{"compound": "ZrMoS4", "space_group": "No. 59", "method": "PBEsol", "calculated energy gap [eV]": 0.0}
{"compound": "InAl2GaTeSe3", "space_group": "No. 8", "method": "DD-r2SCANH", "calculated energy gap [eV]": 2.1}
{"compound": "Be2TeO", "space_group": "No. 115", "method": "HSE06", "calculated energy gap [eV]": 0.0}
{"compound": "MgCN2", "space_group": "P63/mmc", "system": "at 1.5 GPa", "method": "HSE06", "calculated energy gap [eV]": 4.9}
{"compound": "MoNiSi2", "space_group": "P4/nmm", "method": "HSE06", "calculated energy gap [eV]": 0.0}
{"compound": "SrPb2SnTe4", "space_group": "No. 123", "method": "DD-RSH-CAM", "calculated energy gap [eV]": 0.8}
{"compound": "LaLuO3", "space_group": "P3m1", "experiment": "LaLuO3 (perovskite, Pnma): optical gap = 5.6 eV", "method": "HSE06@PBE", "calculated energy gap [eV]": 6.0}
{"compound": "Ta2Li", "space_group": "P21/m", "system": "at 20 GPa", "method": "PBEsol", "calculated energy gap [eV]": 0.0}
{"compound": "HfOS", "space_group": "No. 129", "method": "ωB97X", "calculated energy gap [eV]": 6.7}
{"compound": "stannite Cu2CdSiTe4", "space_group": "I-42m", "method": "LDA", "calculated energy gap [eV]": 0.4}
{"compound": "Nb4S5Se3", "space_group": "No. 8", "system": "in the unit cell of Mo4S5Se3", "method": "LDA", "calculated energy gap [eV]": 0.0}
{"compound": "Sc2IrCu", "space_group": "No. 225", "system": "+2.4% biaxial strain in (110), no Poisson relaxation", "method": "HSE06", "calculated energy gap [eV]": 0.0}